Relaxed structures from a DFT study of an N dangling bond (backed by two Si) near the interface of Si3N4 on Si(001)

They can include metastable forms and reference structures, such as a clean host or a free molecule. Learned potentials proposed many of the starting structures, and made any amorphous part.

A reaction's end (H18N72Si163, charge -1, net moment 1 μB), relaxed in r2SCAN:
253
Lattice="11.5491 0 0 0 11.5491 0 0.5542 0.4135 28.1478" pbc="T T T"
N 6.888 3.567 0.009
N 11.428 4.997 0.121
N 6.58 10.622 0.067
H 0.144 5.959 0.301
H 5.293 8.201 0.281
N 4.2 0.184 0.54
N 4.051 3.925 0.465
Si 9.748 0.418 0.814
Si 9.784 8.44 0.924
Si 9.931 4.559 1
Si 2.501 3.417 1.147
Si 5.66 3.751 1.195
Si 2.588 11.47 1.21
Si 5.702 11.386 1.388
Si 2.718 7.633 1.453
Si 4.985 7.653 2.022
Si 9.989 2.346 2.216
Si 2.094 5.566 2.411
Si 9.812 6.383 2.402
Si 9.671 10.154 2.474
Si 6.022 1.882 2.567
Si 5.929 5.66 2.583
Si 2.156 9.624 2.597
Si 2.296 1.752 2.694
Si 5.762 9.651 2.906
Si 8.062 2.133 3.725
Si 0.225 2.117 3.79
Si 0.176 5.988 3.76
Si 7.922 6.003 3.799
Si 0.108 9.873 3.789
Si 3.969 5.743 3.92
Si 7.862 9.807 3.94
Si 4.169 1.909 4.047
Si 3.873 9.729 4.212
Si 7.95 4.038 5.137
Si 0.177 0.203 5.213
Si 7.908 0.232 5.219
Si 0.192 4.056 5.151
Si 0.187 7.9 5.154
Si 7.861 7.857 5.247
Si 4.054 3.888 5.332
Si 3.959 7.691 5.325
Si 4.016 0.112 5.496
Si 9.837 4.015 6.547
Si 9.815 0.161 6.609
Si 2.073 3.998 6.595
Si 6.033 4.003 6.574
Si 2.034 7.837 6.63
Si 5.94 7.821 6.605
Si 9.821 7.837 6.558
Si 2.027 0.19 6.699
Si 6.025 0.168 6.684
Si 9.812 2.119 7.943
Si 9.821 5.927 7.941
Si 2.045 2.129 8.01
Si 5.985 2.123 7.991
Si 2.063 5.917 7.966
Si 5.972 5.913 7.961
Si 5.98 9.74 7.974
Si 9.811 9.749 7.955
Si 2.072 9.757 7.985
Si 4.017 2.138 9.307
Si 7.911 2.132 9.335
Si 4.016 5.943 9.29
Si 7.892 5.935 9.314
Si 11.719 5.92 9.34
Si 7.888 9.729 9.344
Si 4.027 9.764 9.31
Si 11.69 2.131 9.368
Si 11.72 9.738 9.358
Si 4.02 0.172 10.605
Si 7.891 0.168 10.616
Si 11.714 0.16 10.644
Si 4.003 4.059 10.686
Si 7.882 4.057 10.721
Si 11.717 4.052 10.748
Si 4.018 7.836 10.701
Si 7.873 7.808 10.742
Si 11.729 7.809 10.748
Si 5.95 0.216 11.931
Si 2.106 0.197 11.965
Si 5.916 4.082 12.048
Si 9.796 11.665 11.978
Si 2.113 4.075 12.1
Si 9.798 4.069 12.095
Si 2.12 7.827 12.122
Si 5.919 7.824 12.102
Si 9.798 7.78 12.108
Si 5.881 2.125 13.315
Si 9.804 2.058 13.269
Si 2.073 9.85 13.335
Si 5.975 9.865 13.281
Si 2.145 2.1 13.355
Si 9.793 9.752 13.36
Si 2.139 5.931 13.602
Si 5.88 5.912 13.562
Si 9.802 5.919 13.594
Si 7.852 2.025 14.53
Si 11.725 2.026 14.594
Si 4.045 10.023 14.575
Si 7.86 9.738 14.681
Si 11.706 9.781 14.716
Si 4.024 2.198 14.792
Si 7.809 5.854 14.92
Si 11.761 5.93 14.988
Si 4.024 5.932 15.117
Si 7.848 11.723 15.92
Si 4.118 8.226 15.978
Si 11.636 11.73 16.022
Si 4.009 0.286 16.125
Si 7.87 3.753 16.072
Si 11.716 3.796 16.095
Si 7.764 7.871 16.152
Si 11.834 7.983 16.248
Si 3.994 3.816 16.569
H 9.605 9.797 17.128
Si 9.676 0.69 17.282
Si 9.796 3.164 17.282
Si 9.734 8.309 17.307
Si 2.353 8.692 17.394
Si 6.027 11.715 17.38
Si 1.986 11.797 17.398
Si 5.903 8.544 17.47
Si 6.174 3.244 17.63
Si 1.807 3.318 17.727
N 6.07 10.15 18.183
N 2.105 10.258 18.258
N 6.284 1.575 18.433
N 1.623 1.651 18.478
N 2.768 7.444 18.544
H 6.381 6.689 18.818
N 5.653 7.396 18.751
N 9.81 4.013 18.87
N 6.657 4.36 18.935
N 1.339 4.533 18.935
H 11.577 7.178 18.888
H 6.805 10.114 18.902
N 4.019 5.117 19.43
Si 4.175 6.849 19.409
N 11.12 9.904 19.433
Si 9.917 11.17 19.398
Si 1.346 7.336 19.527
Si 9.809 8.727 19.611
Si 8.231 4.089 19.669
Si 11.334 4.262 19.759
Si 1.232 10.159 19.786
Si 0.775 1.381 20.045
N 8.739 10.093 20.117
N 10.661 0.888 20.218
Si 6.416 1.717 20.188
Si 5.376 4.329 20.177
Si 2.473 4.9 20.259
H 10.04 1.667 20.407
N 1.617 8.737 20.536
N 7.826 2.64 20.603
N 5.101 2.732 20.671
N 0.509 2.938 20.657
N 1.741 6.337 20.805
H 3.974 10.292 20.819
N 1.578 11.547 20.799
N 9.284 7.772 20.977
H 6.125 8.667 21.028
N 8.398 5.063 21.086
N 4.149 7.185 21.183
N 10.954 5.079 21.269
N 5.985 0.589 21.451
Si 2.567 7.731 21.516
H 6.52 5.808 21.617
Si 8.346 9.229 21.598
N 5.779 5.12 21.661
Si 9.599 6.169 21.69
N 6.614 9.241 21.714
N 3.088 4.384 21.812
N 3.977 10.419 21.833
Si 11.253 3.499 22.046
Si 8.307 3.6 21.992
Si 4.885 1.822 22.126
Si 4.28 5.714 22.214
Si 5.689 10.608 22.224
Si 2.647 11.489 22.215
N 3.172 1.59 22.348
N 9.79 2.781 22.37
H 11.582 8.757 22.477
Si 2.501 3.116 22.839
H 11.01 11.581 22.803
N 11.289 7.957 23.028
N 2.384 8.078 23.095
N 0.818 3.046 23.223
N 8.959 9.546 23.222
N 9.28 6.428 23.418
N 8.005 3.811 23.705
N 8.239 0.943 23.831
N 5.457 2.074 23.774
Si 9.814 8.099 23.846
N 2.09 10.85 23.788
N 10.884 11.526 23.813
Si 9.116 2.415 23.896
N 4.209 5.951 23.917
Si 1.086 7.425 23.922
N 6.022 10.894 23.924
N 1.348 5.784 24.096
H 4.408 7.94 24.179
Si 9.224 11.068 24.189
Si 2.639 9.253 24.289
Si 6.61 0.931 24.417
N 3.08 3.528 24.379
Si 8.394 5.332 24.483
H 0.593 5.277 24.551
N 4.29 8.863 24.588
Si 2.819 5.205 24.755
Si 0.788 11.539 24.773
Si 11.978 2.746 24.851
N 7.033 6.28 24.882
Si 5.486 5.634 25.022
N 10.269 2.533 25.078
Si 4.475 2.789 25.05
Si 5.571 9.779 25.13
N 1.405 8.437 25.302
N 1.295 1.483 25.525
N 10.11 8.426 25.542
N 5.222 4.131 25.797
N 11.947 4.081 25.918
N 8.796 10.826 25.858
N 9.124 4.932 26.021
N 6.977 8.825 26.131
N 11.885 10.715 26.146
N 6.636 1.102 26.155
N 3.943 1.636 26.24
Si 10.296 3.747 26.263
Si 11.679 9.032 26.27
Si 6.764 7.076 26.437
N 2.809 5.342 26.494
Si 8.853 9.221 26.463
N 5.178 6.526 26.553
N 5.05 10.478 26.587
Si 2.331 1.681 26.918
Si 8.045 0.408 27.015
Si 5.106 0.62 26.96
Si 4.439 5.071 27.078
Si 1.429 4.554 27.171
Si 6.271 9.735 27.547
H 10.235 3.267 27.64
Si 8.584 5.178 27.697
N 7.748 6.652 27.723
Si 12.049 11.037 27.833
N 9.065 1.316 27.928
N 2.105 3.152 27.908
N 11.742 9.225 28.043
N 2.075 11.862 27.975
H 7.807 3.024 28.078
H 8.273 7.496 28.096
H 3.097 8.235 28.132
N 8.986 8.912 28.076

A reaction's end (H18N72Si163, charge -1, net moment 1 μB), relaxed in HSE06:
253
Lattice="11.5491 0 0 0 11.5491 0 0.5542 0.4135 28.1478" pbc="T T T"
N 6.866 3.534 0.031
Si 6.557 8.943 0.035
N 11.408 5.009 0.103
N 6.544 10.631 0.114
H 0.109 5.973 0.281
N 4.045 3.94 0.465
N 4.153 0.219 0.568
Si 9.706 0.452 0.805
Si 9.925 4.551 0.984
Si 9.716 8.471 0.965
Si 2.489 3.464 1.147
Si 5.645 3.801 1.216
Si 2.546 11.52 1.237
Si 2.822 7.725 1.346
Si 5.639 11.408 1.41
Si 5.213 7.829 1.553
Si 9.963 2.366 2.22
Si 2.131 5.661 2.349
Si 9.774 6.391 2.372
Si 5.891 5.805 2.514
Si 9.634 10.205 2.483
Si 5.988 1.914 2.575
Si 2.168 9.64 2.582
Si 2.267 1.806 2.703
Si 5.718 9.675 2.929
Si 8.033 2.16 3.724
Si 0.187 6.053 3.703
Si 0.199 2.147 3.788
Si 7.88 6.05 3.773
Si 0.102 9.882 3.77
Si 3.969 5.772 3.889
Si 7.827 9.848 3.952
Si 4.144 1.932 4.055
Si 3.843 9.735 4.224
Si 0.183 4.108 5.112
Si 7.932 4.077 5.119
Si 0.171 7.924 5.146
Si 0.164 0.224 5.197
Si 7.895 0.27 5.226
Si 7.855 7.887 5.244
Si 4.047 3.927 5.306
Si 3.949 7.699 5.322
Si 4.005 0.123 5.494
Si 9.831 4.056 6.52
Si 9.809 0.179 6.603
Si 2.063 4.029 6.568
Si 6.022 4.033 6.563
Si 2.021 7.843 6.62
Si 5.931 7.838 6.602
Si 9.812 7.858 6.555
Si 2.012 0.199 6.69
Si 6.013 0.187 6.685
Si 9.815 2.148 7.917
Si 9.812 5.948 7.937
Si 9.803 9.769 7.949
Si 5.979 2.148 7.981
Si 2.043 2.15 7.988
Si 2.054 5.929 7.965
Si 5.968 5.931 7.962
Si 2.066 9.767 7.977
Si 5.969 9.757 7.973
Si 4.012 2.151 9.299
Si 7.913 2.152 9.317
Si 7.887 5.949 9.315
Si 11.71 5.933 9.341
Si 4.01 5.954 9.291
Si 7.881 9.739 9.339
Si 4.017 9.771 9.309
Si 11.689 2.148 9.351
Si 11.711 9.745 9.352
Si 4.019 0.182 10.601
Si 7.891 0.183 10.603
Si 11.716 0.174 10.631
Si 4.002 4.067 10.687
Si 7.881 4.065 10.718
Si 11.717 4.059 10.744
Si 4.013 7.844 10.704
Si 7.867 7.82 10.743
Si 11.723 7.82 10.749
Si 5.952 0.22 11.924
Si 2.104 0.203 11.961
Si 5.919 4.084 12.046
Si 9.796 11.673 11.968
Si 2.112 4.08 12.098
Si 9.798 4.072 12.092
Si 2.115 7.831 12.122
Si 5.915 7.825 12.105
Si 9.793 7.784 12.108
Si 5.882 2.124 13.315
Si 9.805 2.06 13.269
Si 2.076 9.854 13.333
Si 5.98 9.867 13.279
Si 2.145 2.103 13.355
Si 9.794 9.759 13.355
Si 2.138 5.934 13.601
Si 5.88 5.909 13.564
Si 9.802 5.919 13.593
Si 7.854 2.02 14.534
Si 11.726 2.025 14.597
Si 4.05 10.02 14.575
Si 7.863 9.738 14.683
Si 11.709 9.78 14.715
Si 4.025 2.19 14.793
Si 7.811 5.844 14.925
Si 11.76 5.928 14.991
Si 4.022 5.921 15.118
Si 7.851 11.721 15.929
Si 4.12 8.216 15.975
Si 11.645 11.727 16.021
Si 4.014 0.279 16.13
Si 7.867 3.74 16.083
Si 11.719 3.792 16.101
Si 7.773 7.868 16.152
Si 11.842 7.982 16.248
Si 3.996 3.802 16.57
H 9.612 9.809 17.15
Si 9.688 0.68 17.282
Si 9.8 3.148 17.284
Si 9.745 8.316 17.308
Si 2.358 8.687 17.395
Si 6.029 11.702 17.39
Si 1.994 11.789 17.4
Si 5.905 8.532 17.466
Si 6.17 3.212 17.645
Si 1.812 3.307 17.73
N 6.078 10.133 18.181
N 2.114 10.25 18.263
N 1.632 1.641 18.483
N 6.28 1.551 18.462
N 2.773 7.441 18.552
N 5.653 7.382 18.747
H 6.373 6.669 18.802
N 9.81 3.992 18.875
N 6.653 4.331 18.947
N 1.342 4.523 18.945
H 11.588 7.195 18.893
H 6.819 10.095 18.888
N 4.022 5.103 19.438
Si 4.178 6.836 19.411
N 11.143 9.885 19.442
Si 9.943 11.151 19.392
Si 1.36 7.339 19.538
Si 9.835 8.713 19.615
Si 8.231 4.065 19.669
Si 11.336 4.243 19.756
Si 1.254 10.151 19.791
Si 0.793 1.366 20.043
N 8.768 10.075 20.122
N 10.685 0.864 20.221
Si 6.42 1.697 20.215
Si 5.375 4.304 20.188
Si 2.475 4.899 20.261
H 10.066 1.644 20.404
N 7.829 2.626 20.617
N 1.638 8.734 20.554
N 5.11 2.71 20.706
N 0.51 2.922 20.656
N 1.746 6.335 20.817
N 1.604 11.537 20.807
H 4.008 10.25 20.884
N 9.31 7.764 20.991
H 6.15 8.687 21.028
N 8.4 5.051 21.084
N 4.156 7.17 21.187
N 10.955 5.062 21.268
N 6 0.573 21.507
Si 2.58 7.721 21.531
H 6.527 5.789 21.602
Si 8.367 9.222 21.597
N 5.786 5.105 21.663
Si 9.603 6.151 21.684
N 6.64 9.237 21.73
N 3.095 4.378 21.809
N 4.002 10.407 21.891
Si 11.255 3.485 22.04
Si 8.312 3.592 21.991
Si 4.893 1.798 22.159
Si 4.287 5.702 22.207
Si 2.662 11.479 22.229
Si 5.715 10.583 22.291
N 3.179 1.579 22.363
N 9.791 2.771 22.375
H 11.603 8.734 22.472
Si 2.511 3.111 22.831
H 11.024 11.579 22.807
N 11.314 7.957 23.051
N 2.415 8.08 23.117
N 0.829 3.049 23.214
N 8.98 9.543 23.228
N 9.286 6.42 23.416
N 8.008 3.808 23.701
N 5.447 2.029 23.817
Si 9.823 8.085 23.825
N 2.098 10.845 23.801
N 10.893 11.532 23.815
N 8.23 0.946 23.865
Si 9.117 2.414 23.9
N 4.224 5.943 23.913
Si 1.112 7.429 23.94
N 6.066 10.82 24.002
N 1.37 5.789 24.107
H 4.43 7.928 24.244
Si 9.234 11.08 24.182
Si 2.668 9.257 24.312
Si 6.595 0.879 24.446
N 3.086 3.523 24.373
H 0.614 5.275 24.547
Si 8.398 5.324 24.478
Si 2.838 5.197 24.749
N 4.302 8.832 24.688
Si 11.997 2.75 24.838
Si 0.803 11.546 24.772
N 7.045 6.287 24.889
Si 5.495 5.635 25.018
N 10.291 2.523 25.064
Si 4.469 2.787 25.069
N 1.405 8.446 25.322
Si 5.566 9.769 25.285
N 1.301 1.488 25.53
N 10.1 8.403 25.547
N 5.233 4.135 25.788
N 11.955 4.085 25.905
N 8.805 10.832 25.853
N 9.121 4.887 26.009
N 11.89 10.723 26.144
N 6.579 1.004 26.187
N 3.931 1.719 26.31
Si 10.314 3.726 26.251
N 6.985 8.833 26.275
Si 11.661 9.048 26.255
Si 6.772 7.068 26.442
Si 8.819 9.222 26.352
N 2.82 5.334 26.489
N 4.757 10.571 26.52
N 5.196 6.511 26.563
Si 2.314 1.713 26.941
Si 5.043 0.624 27.001
H 4.047 10.029 26.99
Si 8 11.931 27.034
Si 4.445 5.056 27.071
Si 1.426 4.567 27.165
H 10.254 3.242 27.631
Si 8.588 5.083 27.68
N 7.795 6.583 27.686
Si 11.994 11.08 27.825
N 9.033 1.316 27.901
N 2.075 3.177 27.935
N 11.596 9.256 28.017
N 2.034 11.884 27.994
H 7.758 2.981 28.125
H 8.383 7.315 28.07
H 2.995 8.324 28.064
N 8.839 8.998 28.058

A reaction's end (H18N72Si163, charge -1, net moment 1 μB), relaxed in HSE06:
253
Lattice="11.5491 0 0 0 11.5491 0 0.5542 0.4135 28.1478" pbc="T T T"
N 6.853 3.542 0.029
N 11.398 4.991 0.099
N 6.594 10.657 0.119
H 0.115 5.945 0.322
N 4.029 3.958 0.485
N 4.161 0.233 0.565
Si 9.714 0.46 0.782
Si 9.92 4.536 0.979
Si 9.749 8.484 0.958
Si 2.481 3.421 1.14
H 4.023 7.94 1.141
Si 5.634 3.798 1.212
Si 2.564 11.475 1.196
Si 1.824 7.642 1.336
Si 5.646 11.419 1.378
Si 5.449 7.857 1.585
Si 9.962 2.355 2.223
Si 2.043 5.571 2.387
Si 9.785 6.383 2.368
Si 5.896 5.783 2.528
Si 9.635 10.214 2.483
Si 5.987 1.91 2.568
Si 2.087 9.623 2.563
Si 2.269 1.755 2.694
Si 5.74 9.721 2.943
Si 8.029 2.154 3.727
Si 0.202 2.135 3.793
Si 0.142 5.991 3.758
Si 7.89 6.034 3.778
Si 0.076 9.909 3.797
Si 3.94 5.776 3.856
Si 4.139 1.919 4.048
Si 7.839 9.858 3.967
Si 3.819 9.701 4.172
Si 7.926 4.066 5.128
Si 0.155 7.917 5.136
Si 0.141 0.231 5.224
Si 7.892 0.273 5.24
Si 0.152 4.068 5.16
Si 7.851 7.881 5.238
Si 4.032 3.927 5.282
Si 3.936 7.687 5.302
Si 3.982 0.093 5.466
Si 9.793 0.185 6.63
Si 2.06 4.018 6.57
Si 6.002 4.023 6.554
Si 9.804 4.031 6.553
Si 2.011 7.84 6.606
Si 5.919 7.829 6.586
Si 9.803 7.852 6.557
Si 2.007 0.197 6.691
Si 5.989 0.17 6.672
Si 9.803 5.942 7.944
Si 2.039 2.145 7.994
Si 5.959 2.135 7.972
Si 9.791 2.14 7.955
Si 2.047 5.927 7.957
Si 5.957 5.925 7.953
Si 5.961 9.744 7.968
Si 2.06 9.759 7.973
Si 9.796 9.76 7.958
Si 4.003 2.147 9.303
Si 7.882 2.14 9.33
Si 7.874 5.944 9.314
Si 11.706 5.928 9.339
Si 4.001 5.953 9.284
Si 7.871 9.731 9.341
Si 4.011 9.766 9.305
Si 11.684 2.146 9.359
Si 11.71 9.739 9.354
Si 4.013 0.176 10.598
Si 7.877 0.173 10.609
Si 11.712 0.169 10.63
Si 3.994 4.068 10.683
Si 7.866 4.063 10.719
Si 11.712 4.059 10.747
Si 4.009 7.841 10.701
Si 7.861 7.813 10.744
Si 11.721 7.813 10.75
Si 5.941 0.215 11.93
Si 2.1 0.199 11.96
Si 9.791 11.668 11.967
Si 2.108 4.078 12.1
Si 5.906 4.085 12.05
Si 9.789 4.07 12.091
Si 2.115 7.827 12.125
Si 5.91 7.824 12.107
Si 9.789 7.781 12.11
Si 5.878 2.124 13.315
Si 9.803 2.057 13.265
Si 2.07 9.853 13.333
Si 5.973 9.866 13.285
Si 2.144 2.1 13.353
Si 9.791 9.757 13.356
Si 2.138 5.929 13.605
Si 5.877 5.911 13.568
Si 9.798 5.916 13.596
Si 7.852 2.022 14.528
Si 11.725 2.024 14.592
Si 4.043 10.02 14.576
Si 7.86 9.739 14.684
Si 11.704 9.778 14.715
Si 4.024 2.192 14.793
Si 7.81 5.846 14.926
Si 11.759 5.925 14.989
Si 4.023 5.921 15.122
Si 7.854 11.725 15.925
Si 4.119 8.219 15.976
Si 11.644 11.728 16.019
Si 4.017 0.28 16.129
Si 7.869 3.739 16.08
Si 11.722 3.79 16.098
Si 7.777 7.87 16.153
Si 11.842 7.982 16.247
Si 4 3.803 16.577
H 9.623 9.809 17.116
Si 9.69 0.682 17.282
Si 9.802 3.153 17.285
Si 9.749 8.32 17.31
Si 2.36 8.685 17.399
Si 6.035 11.709 17.391
Si 1.994 11.791 17.399
Si 5.907 8.534 17.465
Si 6.179 3.215 17.651
Si 1.814 3.31 17.735
N 6.086 10.137 18.171
N 2.116 10.251 18.252
N 1.634 1.643 18.474
N 6.288 1.557 18.456
N 2.775 7.436 18.542
N 5.65 7.382 18.735
H 6.382 6.684 18.815
N 9.816 3.999 18.866
N 6.66 4.338 18.939
N 1.348 4.526 18.939
H 11.596 7.194 18.885
H 6.813 10.099 18.893
N 4.027 5.1 19.426
Si 4.179 6.834 19.412
N 11.15 9.891 19.428
Si 9.948 11.154 19.397
Si 1.365 7.337 19.538
Si 9.84 8.72 19.618
Si 8.238 4.073 19.67
Si 11.342 4.247 19.756
Si 1.261 10.155 19.791
Si 0.801 1.368 20.048
N 8.774 10.079 20.117
N 10.69 0.871 20.212
Si 6.427 1.703 20.222
Si 5.38 4.307 20.187
Si 2.484 4.898 20.265
H 10.073 1.644 20.433
N 1.646 8.734 20.54
N 7.837 2.636 20.611
N 0.517 2.927 20.65
N 5.116 2.714 20.7
N 1.756 6.336 20.813
N 1.614 11.54 20.799
H 4.046 10.323 20.852
N 9.317 7.768 20.983
H 6.155 8.696 21.025
N 8.411 5.06 21.078
N 4.163 7.17 21.18
N 10.964 5.068 21.26
N 6.01 0.579 21.498
Si 2.59 7.73 21.531
H 6.534 5.801 21.592
Si 8.373 9.227 21.602
N 5.795 5.115 21.651
Si 9.614 6.159 21.686
N 6.649 9.244 21.725
N 3.109 4.377 21.807
N 4.019 10.419 21.866
Si 11.266 3.492 22.04
Si 8.321 3.602 21.991
Si 4.905 1.803 22.164
Si 4.298 5.701 22.213
Si 2.678 11.477 22.233
Si 5.729 10.592 22.306
N 3.188 1.583 22.356
N 9.801 2.781 22.368
H 11.625 8.746 22.483
Si 2.526 3.112 22.84
H 11.039 11.585 22.792
N 11.332 7.953 23.039
N 2.425 8.095 23.109
N 0.841 3.056 23.208
N 9.002 9.55 23.218
N 9.297 6.428 23.414
N 8.022 3.821 23.697
N 8.243 0.957 23.848
N 5.462 2.048 23.812
Si 9.845 8.093 23.82
N 2.11 10.84 23.791
N 10.908 11.545 23.8
Si 9.126 2.421 23.897
N 4.24 5.934 23.911
Si 1.133 7.437 23.938
H 4.56 8.064 23.981
N 6.086 10.837 23.992
N 1.39 5.796 24.099
Si 9.246 11.096 24.174
Si 2.711 9.254 24.331
N 3.096 3.524 24.381
Si 6.607 0.887 24.452
H 0.632 5.283 24.538
Si 8.402 5.336 24.482
N 4.354 8.84 24.592
Si 12.008 2.755 24.833
Si 2.854 5.2 24.753
Si 0.82 11.549 24.757
N 7.056 6.302 24.898
Si 5.502 5.657 25.034
N 10.301 2.536 25.059
Si 4.487 2.788 25.083
N 1.432 8.448 25.321
Si 5.5 9.837 25.323
N 1.311 1.492 25.518
N 10.133 8.412 25.534
N 5.232 4.152 25.799
N 8.831 10.851 25.843
N 11.966 4.095 25.894
N 9.127 4.891 26.015
N 11.897 10.732 26.128
N 6.601 1.051 26.182
Si 10.327 3.736 26.247
Si 11.689 9.058 26.244
N 3.946 1.709 26.305
N 7.04 8.839 26.301
Si 8.853 9.236 26.334
N 2.823 5.345 26.494
Si 6.789 7.093 26.454
N 5.214 6.524 26.582
N 4.722 10.515 26.565
Si 2.337 1.707 26.921
Si 8.009 0.415 27.011
Si 5.029 0.527 26.956
Si 4.448 5.075 27.082
Si 1.432 4.567 27.159
H 10.284 3.261 27.631
Si 8.583 5.085 27.682
N 7.808 6.59 27.706
Si 12.005 11.097 27.804
N 9.052 1.347 27.884
N 2.08 3.173 27.923
H 8.425 7.323 28.046
N 8.905 9.018 28.039
N 11.627 9.28 28.012
N 2.022 11.906 27.994
H 7.73 2.986 28.097
H 2.817 8.202 28.071
Si 7.176 9.387 28.134
